crystal & system & method & remark & shortest bond from adsorbate F to surface W [Å] \\
\hline
MoF$_6$ adsorbed on the W(110)(2×1)-O surface with O in threefold hollows at 1/2 ML & 0.88 intact molecules per nm² & vdW-DF2 & at best metastable, as a reacted form is lower in r2SCAN+rVV10 & 2.19 \\